According to transition-state theory on r2SCAN+rVV10 (no better than guessing on published processes), the initial uptake of bis(ethylcyclopentadienyl)ruthenium after the inhibitor pivalic acid (100 Pa; a full layer wherever it stays) on bare TiN(100) surface relative to an amorphous Si$_{3}$N$_{4}$ surface with NH$_{2}$ and NH densities of 4.3 and 4.3 nm⁻² (precursor gas at 10 Pa) (remark: this method missed its lab check on sticking probabilities; first steps on ideal surfaces, not a film's selectivity; one patch of a glass that a learned potential made; the limits are for a further step that takes 1 s or no time; the slab has a lower form; this approach missed its lab check on selectivity; uptake on Si3N4 may be too low; uptake on TiN(100) may be too low) has a lower bound of log10 of the TiN(100)-to-Si$_{3}$N$_{4}$ uptake-rate ratio at 150 °C of 75.9, a lower bound of log10 of the TiN(100)-to-Si$_{3}$N$_{4}$ uptake-rate ratio at 250 °C of 61.5, a lower bound of log10 of the TiN(100)-to-Si$_{3}$N$_{4}$ uptake-rate ratio at 350 °C of 51.7, a log10(r_TiN(100)/r_Si$_{3}$N$_{4}$) upper bound (150 °C) of 80.7, a log10(r_TiN(100)/r_Si$_{3}$N$_{4}$) upper bound (250 °C) of 65.4 and a log10(r_TiN(100)/r_Si$_{3}$N$_{4}$) upper bound (350 °C) of 55.0.